Calculated properties

With PBE, we obtain for a neutral Se vacancy (V(Se)) in a sheet of HfSeTe (+2% in-plane biaxial strain, 36-atom supercell) a calculated largest gap near EF of 0.334 eV and a calculated gap between the highest occupied and lowest unoccupied levels of 0.000 eV.